Calculations on an O atom (bonded to 2 In and 2 Zn; 3.17 Å from the defect) at an O vacancy holding one H (charge +1; as H on metal; the missing O was bonded to 1 In and 2 Zn; nearest metals Zn at 1.8 Å, In at 2.0 Å, Zn at 3.0 Å, Zn at 3.1 Å and Ga at 3.1 Å) in amorphous In-Ga-Zn-O (In:Ga:Zn = 1:1:4) with r2SCAN (remark: not checked against measurements; a learned potential made the glass; without the cell's charged background, about 0.2 eV higher per unit of positive charge; with the core hole its sign may differ) yield an initial-state O 1s core-level shift (CLS) from the mean O binding energy in the defect-free film of 0.41 eV and a change in the atom's initial-state O 1s binding energy on introducing the defect of 0.16 eV. With r2SCAN, we obtain for an O atom (bonded to 1 In, 2 Ga and 1 Zn; 2.90 Å from the defect) at an O vacancy (charge +2; the missing O was bonded to 1 In, 1 Ga and 1 Zn; nearest metals Zn at 2.3 Å, Zn at 2.8 Å, Ga at 3.0 Å, Ga at 3.0 Å and In at 3.2 Å) in a-InGaZnO4 (cooling rate 3 K/ps) (remark: not checked against measurements; a learned potential made the glass; without the cell's charged background, about 0.2 eV higher per unit of positive charge; with the core hole its sign may differ) an initial-state O 1s core-level shift (CLS) from the mean O binding energy in the defect-free film of 0.44 eV and a change in the atom's initial-state O 1s binding energy on introducing the defect of 0.15 eV. With r2SCAN, we obtain for an O atom (bonded to 3 Ga; 3.94 Å from the defect) at interstitial H (charge +1; as a hydroxyl; nearest metals Ga at 2.3 Å, Ga at 2.4 Å, Ga at 2.5 Å, In at 3.1 Å and In at 3.2 Å) in indium gallium oxide (amorphous, 1 In per 5 Ga) (remark: not checked against measurements; a learned potential made the glass; without the cell's charged background, about 0.2 eV higher per unit of positive charge; with the core hole its sign may differ) an initial-state O 1s core-level shift (CLS) from the mean O binding energy in the defect-free film of 0.20 eV and a change in the atom's initial-state O 1s binding energy on introducing the defect of 0.16 eV. Calculations on an O atom (bonded to 3 In and 1 Zn; 1.60 Å from the defect) at interstitial H (charge -1; as a hydroxyl; nearest metals Zn at 2.4 Å, Zn at 2.5 Å, In at 2.5 Å, In at 2.6 Å and In at 2.7 Å) in indium zinc oxide (amorphous, 1 In per 1 Zn) with r2SCAN (remark: not checked against measurements; a learned potential made the glass; it may ionize in a larger cell; metals trap two of the electrons, and in HSE06 such forms are almost never as stable as charge +1; includes a lasting rearrangement of the glass; without the cell's charged background, about 0.2 eV higher per unit of positive charge; with the core hole its sign may differ) yield an initial-state O 1s core-level shift (CLS) from the mean O binding energy in the defect-free film of -0.07 eV and a change in the atom's initial-state O 1s binding energy on introducing the defect of -0.04 eV. Calculations on an O atom (bonded to 1 In and 3 Zn; 2.69 Å from the defect) at interstitial H (charge -1; as H on metal; nearest metals In at 1.7 Å, Zn at 2.4 Å, Zn at 2.4 Å, Zn at 2.5 Å and In at 2.8 Å) in amorphous In-Ga-Zn-O (In:Ga:Zn = 3:1:2) with r2SCAN (remark: not checked against measurements; a learned potential made the glass; usually not the lowest form at this charge; without the cell's charged background, about 0.2 eV higher per unit of positive charge; with the core hole its sign may differ) yield an initial-state O 1s core-level shift (CLS) from the mean O binding energy in the defect-free film of -0.19 eV and a change in the atom's initial-state O 1s binding energy on introducing the defect of -0.14 eV. Calculations on an O atom (bonded to 1 In, 1 Ga and 2 Zn; 3.07 Å from the defect) at interstitial H (charge -1; as H on metal; nearest metals Ga at 1.6 Å, Ga at 2.3 Å, Zn at 2.6 Å, Zn at 3.1 Å and Zn at 3.3 Å) in amorphous In-Ga-Zn-O (In:Ga:Zn = 1:3:6) with r2SCAN (remark: not checked against measurements; a learned potential made the glass; usually not the lowest form at this charge; without the cell's charged background, about 0.2 eV higher per unit of positive charge; with the core hole its sign may differ) yield an initial-state O 1s core-level shift (CLS) from the mean O binding energy in the defect-free film of 0.22 eV and a change in the atom's initial-state O 1s binding energy on introducing the defect of 0.01 eV. Calculations on an O atom (bonded to 2 In, 1 Ga and 1 Zn; 3.67 Å from the defect) at interstitial H (charge -1; as H on metal; nearest metals Ga at 1.7 Å, Zn at 2.0 Å, Zn at 2.4 Å, Zn at 2.8 Å and Zn at 3.2 Å) in amorphous In-Ga-Zn-O (In:Ga:Zn = 2:1:3) with r2SCAN (remark: not checked against measurements; a learned potential made the glass; usually not the lowest form at this charge; without the cell's charged background, about 0.2 eV higher per unit of positive charge; with the core hole its sign may differ) yield an initial-state O 1s core-level shift (CLS) from the mean O binding energy in the defect-free film of -0.10 eV and a change in the atom's initial-state O 1s binding energy on introducing the defect of -0.35 eV. Calculations on an O atom (bonded to 2 In and 1 Zn; 3.24 Å from the defect) at an O vacancy (charge 0; the missing O was bonded to 1 In, 1 Ga and 1 Zn; nearest metals Zn at 1.7 Å, In at 1.8 Å, Ga at 2.4 Å, Zn at 2.9 Å and In at 3.2 Å) in amorphous In-Ga-Zn-O (In:Ga:Zn = 2:1:2) with r2SCAN (remark: not checked against measurements; a learned potential made the glass; with the core hole its sign may differ) yield an initial-state O 1s core-level shift (CLS) from the mean O binding energy in the defect-free film of -0.40 eV and a change in the atom's initial-state O 1s binding energy on introducing the defect of 0.10 eV. With r2SCAN, we obtain for interstitial H (charge +1) in amorphous In-Ga-Zn-O (In:Ga:Zn = 2:2:1) (remark: not checked against measurements; a learned potential made the glass; without the cell's charged background, about 0.2 eV higher per unit of positive charge; with the core hole its sign may differ; some sites include a lasting rearrangement of the glass) an initial-state O 1s BE shift (avg. over non-OH O within 4 Å of the defect vs. same atoms without it, avg. of 32 sites) of 0.09 eV, a defect-induced change in the average initial-state 1s binding energy of the same non-hydroxyl oxygen atoms within 4 Å of the defect (minimum across 32 sites) of -0.10 eV and an initial-state O 1s ⟨E_B(with defect) − E_B(without defect)⟩ over the same non-OH O atoms within 4 Å of the defect (maximum of 32 sites) of 0.24 eV. Calculations on an O atom (bonded to 2 In and 1 Ga; 2.34 Å from the defect) at an O vacancy holding two H (charge +2; as one H on metal and a hydroxyl; the missing O was bonded to 2 In, 1 Ga and 1 Zn; nearest metals In at 2.1 Å, Zn at 2.2 Å, In at 2.2 Å, Ga at 2.4 Å and Ga at 3.7 Å) in amorphous In-Ga-Zn-O (In:Ga:Zn = 10:1:1) with r2SCAN (remark: not checked against measurements; a learned potential made the glass; without the cell's charged background, about 0.2 eV higher per unit of positive charge; with the core hole its sign may differ) yield an initial-state O 1s core-level shift (CLS) from the mean O binding energy in the defect-free film of 0.22 eV and a change in the atom's initial-state O 1s binding energy on introducing the defect of 0.58 eV. Calculations on an O atom (bonded to 2 In and 1 Zn; 3.46 Å from the defect) at interstitial H (charge -1; as a hydroxyl; nearest metals Zn at 2.5 Å, Ga at 2.8 Å, In at 2.8 Å, In at 3.0 Å and In at 3.0 Å) in amorphous In-Ga-Zn-O (In:Ga:Zn = 2:1:1) with r2SCAN (remark: not checked against measurements; a learned potential made the glass; it may ionize in a larger cell; metals trap two of the electrons, and in HSE06 such forms are almost never as stable as charge +1; without the cell's charged background, about 0.2 eV higher per unit of positive charge; with the core hole its sign may differ) yield an initial-state O 1s core-level shift (CLS) from the mean O binding energy in the defect-free film of -0.21 eV and a change in the atom's initial-state O 1s binding energy on introducing the defect of 0.03 eV. Calculations on an O atom (bonded to 2 Ga and 2 Zn; 3.98 Å from the defect) at an O vacancy (charge 0; the missing O was bonded to 3 Ga; nearest metals Ga at 1.4 Å, Ga at 1.6 Å, Ga at 2.3 Å, Zn at 3.2 Å and Ga at 3.3 Å) in gallium zinc oxide (amorphous, 2 Ga per 1 Zn) with r2SCAN (remark: not checked against measurements; a learned potential made the glass; with the core hole its sign may differ) yield an initial-state O 1s core-level shift (CLS) from the mean O binding energy in the defect-free film of -0.01 eV and a change in the atom's initial-state O 1s binding energy on introducing the defect of 0.13 eV. Calculations on an O atom (bonded to 3 In; 2.91 Å from the defect) at an O vacancy (charge +2; the missing O was bonded to 4 In; nearest metals In at 2.3 Å, In at 2.5 Å, In at 2.6 Å, In at 2.7 Å and Zn at 3.2 Å) in indium zinc oxide (amorphous, 5 In per 1 Zn) with r2SCAN (remark: not checked against measurements; a learned potential made the glass; without the cell's charged background, about 0.2 eV higher per unit of positive charge; with the core hole its sign may differ) yield an initial-state O 1s core-level shift (CLS) from the mean O binding energy in the defect-free film of -0.12 eV and a change in the atom's initial-state O 1s binding energy on introducing the defect of 0.05 eV. Calculations on an O atom (bonded to 2 Ga and 2 Zn; 2.87 Å from the defect) at interstitial H (charge -1; as H on metal; nearest metals Ga at 1.6 Å, Ga at 2.9 Å, Ga at 3.1 Å, In at 3.2 Å and In at 3.2 Å) in amorphous In-Ga-Zn-O (In:Ga:Zn = 1:4:1) with r2SCAN (remark: not checked against measurements; a learned potential made the glass; usually not the lowest form at this charge; includes a lasting rearrangement of the glass; without the cell's charged background, about 0.2 eV higher per unit of positive charge; with the core hole its sign may differ) yield an initial-state O 1s core-level shift (CLS) from the mean O binding energy in the defect-free film of 0.38 eV and a change in the atom's initial-state O 1s binding energy on introducing the defect of 0.08 eV. With r2SCAN, we obtain for an O atom (bonded to 3 In and 1 Ga; 3.25 Å from the defect) at interstitial H (charge -1; as a hydroxyl; nearest metals Ga at 2.4 Å, Zn at 2.5 Å, Ga at 2.8 Å, Ga at 2.9 Å and In at 3.0 Å) in amorphous In-Ga-Zn oxide (In:Ga:Zn = 4:2:3) (remark: not checked against measurements; a learned potential made the glass; it may ionize in a larger cell; metals trap two of the electrons, and in HSE06 such forms are almost never as stable as charge +1; includes a lasting rearrangement of the glass; without the cell's charged background, about 0.2 eV higher per unit of positive charge; with the core hole its sign may differ) an initial-state O 1s core-level shift (CLS) from the mean O binding energy in the defect-free film of 0.50 eV and a change in the atom's initial-state O 1s binding energy on introducing the defect of 0.08 eV. Calculations on an O atom (bonded to 3 Ga; 2.79 Å from the defect) (the lower in shift of 2 such) at interstitial H (charge -1; as H on metal; nearest metals Ga at 1.5 Å, Ga at 2.3 Å, Ga at 3.0 Å, Ga at 3.4 Å and Ga at 3.5 Å) in amorphous Ga2O3 with r2SCAN (remark: not checked against measurements; a learned potential made the glass; usually not the lowest form at this charge; includes a lasting rearrangement of the glass; without the cell's charged background, about 0.2 eV higher per unit of positive charge; with the core hole its sign may differ) yield an initial-state O 1s core-level shift (CLS) from the mean O binding energy in the defect-free film of -0.20 eV and a change in the atom's initial-state O 1s binding energy on introducing the defect of -0.04 eV. Calculations on an O atom (bonded to 3 In; 3.69 Å from the defect) at an O vacancy (charge +2; the missing O was bonded to 4 In; nearest metals In at 2.4 Å, Ga at 2.4 Å, In at 2.6 Å, In at 2.7 Å and In at 2.7 Å) in amorphous In-Ga-Zn-O (In:Ga:Zn = 3:1:1) with r2SCAN (remark: not checked against measurements; a learned potential made the glass; the structure isn't a minimum in HSE06; without the cell's charged background, about 0.2 eV higher per unit of positive charge; with the core hole its sign may differ) yield an initial-state O 1s core-level shift (CLS) from the mean O binding energy in the defect-free film of 0.22 eV and a change in the atom's initial-state O 1s binding energy on introducing the defect of 0.26 eV. With r2SCAN, we obtain for an O atom (bonded to 2 In and 2 Ga; 2.32 Å from the defect) at an O vacancy (charge 0; the missing O was bonded to 2 In and 1 Ga; nearest metals Ga at 1.6 Å, In at 1.9 Å, In at 2.4 Å, Ga at 3.0 Å and Ga at 3.4 Å) in indium gallium oxide (amorphous, 1 In per 2 Ga) (remark: not checked against measurements; a learned potential made the glass; with the core hole its sign may differ) an initial-state O 1s core-level shift (CLS) from the mean O binding energy in the defect-free film of 0.04 eV and a change in the atom's initial-state O 1s binding energy on introducing the defect of 0.18 eV. With r2SCAN, we obtain for an O atom (neighbours Ga at 1.90 Å (which has 5 O), Ga at 1.94 Å (4 O), Zn at 2.18 Å (4 O), In at 2.25 Å (5 O); 1.91 Å from the defect) at an O vacancy (charge +2; the missing O was bonded to 3 Ga; nearest metals Ga at 1.9 Å, Ga at 1.9 Å, Ga at 2.4 Å, Zn at 2.7 Å and Zn at 3.1 Å) in amorphous In-Ga-Zn-O (In:Ga:Zn = 1:3:2) (remark: not checked against measurements; a learned potential made the glass; without the cell's charged background, about 0.2 eV higher per unit of positive charge; with the core hole its sign may differ) an initial-state O 1s core-level shift (CLS) from the mean O binding energy in the defect-free film of 0.92 eV and a change in the atom's initial-state O 1s binding energy on introducing the defect of 1.70 eV. With r2SCAN, we obtain for an O atom (bonded to 3 In; 2.64 Å from the defect) at an O vacancy holding one H (charge +1; as H on metal; the missing O was bonded to 1 In and 2 Ga; nearest metals Ga at 1.8 Å, In at 2.3 Å, Ga at 2.7 Å, In at 3.6 Å and In at 3.6 Å) in amorphous In-Ga-Zn oxide (In:Ga:Zn = 4:1:1) (remark: not checked against measurements; a learned potential made the glass; without the cell's charged background, about 0.2 eV higher per unit of positive charge; with the core hole its sign may differ) an initial-state O 1s core-level shift (CLS) from the mean O binding energy in the defect-free film of 0.15 eV and a change in the atom's initial-state O 1s binding energy on introducing the defect of 0.00 eV. With r2SCAN, we obtain for an O atom (bonded to 1 In and 3 Zn; 3.85 Å from the defect) at interstitial H (charge -1; as a hydroxyl; nearest metals Zn at 2.2 Å, Zn at 2.3 Å, In at 2.5 Å, In at 2.6 Å and In at 2.6 Å) in indium zinc oxide (amorphous, 1 In per 3 Zn) (remark: not checked against measurements; a learned potential made the glass; it may ionize in a larger cell; metals trap two of the electrons, and in HSE06 such forms are almost never as stable as charge +1; includes a lasting rearrangement of the glass; without the cell's charged background, about 0.2 eV higher per unit of positive charge; with the core hole its sign may differ) an initial-state O 1s core-level shift (CLS) from the mean O binding energy in the defect-free film of -0.04 eV and a change in the atom's initial-state O 1s binding energy on introducing the defect of -0.02 eV. Calculations on an O atom (bonded to 4 In; 3.33 Å from the defect) at an O vacancy (charge 0; the missing O was bonded to 4 In; nearest metals In at 1.6 Å, In at 2.1 Å, In at 2.1 Å and In at 2.7 Å) in amorphous In2O3 with r2SCAN (remark: not checked against measurements; a learned potential made the glass; it may ionize in a larger cell; with the core hole its sign may differ) yield an initial-state O 1s core-level shift (CLS) from the mean O binding energy in the defect-free film of 0.35 eV and a change in the atom's initial-state O 1s binding energy on introducing the defect of -0.10 eV. With r2SCAN, we obtain for an O atom (bonded to 2 In and 2 Ga; 2.78 Å from the defect) at an O vacancy holding one H (charge +1; as H on metal; the missing O was bonded to 3 In and 1 Ga; nearest metals Ga at 1.8 Å, In at 2.3 Å, In at 2.4 Å, Ga at 3.2 Å and In at 3.3 Å) in indium gallium oxide (amorphous, 1 In per 1 Ga) (remark: not checked against measurements; a learned potential made the glass; without the cell's charged background, about 0.2 eV higher per unit of positive charge; with the core hole its sign may differ) an initial-state O 1s core-level shift (CLS) from the mean O binding energy in the defect-free film of 0.51 eV and a change in the atom's initial-state O 1s binding energy on introducing the defect of -0.12 eV. Calculations on an O atom (neighbours Zn at 1.92 Å (which has 4 O), Zn at 1.96 Å (3 O), In at 2.17 Å (5 O), In at 2.29 Å (6 O); 3.41 Å from the defect) at an O vacancy holding one H (charge -1; as H on metal; the missing O was bonded to 1 In, 1 Ga and 2 Zn; nearest metals Zn at 1.9 Å, Zn at 1.9 Å, In at 2.5 Å, Ga at 2.9 Å and In at 3.4 Å) in amorphous In-Ga-Zn-O (In:Ga:Zn = 1:1:2) with r2SCAN (remark: not checked against measurements; a learned potential made the glass; it may ionize in a larger cell; metals trap two of the electrons, and in HSE06 such forms are almost never as stable as charge +1; includes a lasting rearrangement of the glass; without the cell's charged background, about 0.2 eV higher per unit of positive charge; with the core hole its sign may differ) yield an initial-state O 1s core-level shift (CLS) from the mean O binding energy in the defect-free film of -0.04 eV and a change in the atom's initial-state O 1s binding energy on introducing the defect of -0.42 eV.